DFT results

Compound  Symmetry  System  expt.  Theory  Remark  Result
Ti3Ru4Sb  R-3m  -  -  SevenNet-0 (machine-learned potential)  without LO-TO splitting  highest-frequency Γ mode without LO–TO splitting 213 cm-1
LaRhPdSbAs  P4/nmm  -  -  DFT (PBEsol)  -  average volume per atom 20.2 A^3/atom
Ti2MoCoIr2Si3  Amm2  -  -  DFT (PBEsol)  -  average volume per atom 13.6 A^3/atom
SnMoSe4  I41md  -  -  revTPSS  -  computed bandgap 0.00 eV
MgTlO6I  P312  -  -  r2SCAN meta-GGA  -  elastic stiffness constant C44 41.82 GPa; Poisson's ratio from the Hill-averaged bulk and shear moduli 0.317; polycrystalline longitudinal elastic wave velocity v_l 5.463 km s⁻¹; transverse elastic wave velocity in the polycrystal 2.829 km s⁻¹; elastic-constant Debye temperature T_D 410.6 K
LaFe2Zn2C  P4/mmm  lattice fixed to that of LaRu2Zn2C  -  r2SCAN meta-GGA  -  elastic stiffness constant C44 67.85 GPa; largest single-site spin moment (m_max) 2.654 μB
Zr8Cu2AsP  P4/m  at 5 GPa  -  SevenNet-l3i5 (machine-learned potential)  -  average volume per atom 18.6 A^3/atom
CdSe  P6_3/mmc  NiAs-type input structure  CdSe (P63mc): band gap 1.75 eV (n-type)  HSE06+D3(BJ)  -  computed E_g^dir 1.089 eV
Fe2NiPt  P4/mmm  -  -  DFT-LDA  -  average DOS within approximately ±0.2 eV of the Fermi level 0.769 states/eV per atom; mean Fermi velocity ⟨v_F⟩ 3.906 10⁵ m/s; spin polarisation near the Fermi level -9.48 %; largest single-site spin moment (m_max) 2.594 μB
Be3ZnTe3S  R3m  -  -  HSE06 hybrid DFT  -  lattice parameter along the a axis 7.870 angstrom; unit-cell parameter c 9.692 angstrom; density 4.862 g/cc; mean nearest-neighbour distance 2.309 angstrom
AgAlSe2  Ama2  -  -  DFT (PBEsol)  -  ΔE_f -0.49 eV atom⁻¹
PdPt2SbTe  P2_1/m  lattice fixed to that of PdPt2AsTe  -  HSE06 hybrid DFT  doubtful: the cells may differ in a second way, such as a distortion that only some of them made, so their differences needn't come from the stated change  average DOS within approximately ±0.2 eV of the Fermi level 0.267 states/eV per atom